Compound	Functional	Energy relative to the Pca21 phase [meV atom⁻¹]
fluorite HfO2	PET-OMat-S (machine-learned potential)	59.75